First-principles data

Compound & Symmetry & Method & Formation energy [eV/atom] \\
\hline
PdInO2 & R-3m & DFT (PBEsol) & -1.0 \\